DFT results

We ran HSE06 (relaxed in HSE06) on substitutional F at the O site in amorphous InGaZnO₄ (O site, original bond lengths 2.02 Å (Ga) and 2.11, 2.16, 2.29 Å (In)) (remark: a learned potential made the glass; not checked against measurements; one site in one model) and found that its Fermi level, counted upwards from the conduction band minimum, at which the ion takes two electrons and parts into a neutral O vacancy and a distant ion (charge +1) is 0.59 eV.